We ran r²SCAN on MnVO4 (Pnc2) and found that its ΔHf is -2.31 eV per atom.
We ran r²SCAN on Ta3SiC (Cmcm) and found that its net magnetic moment μ is 0.00 μB/atom.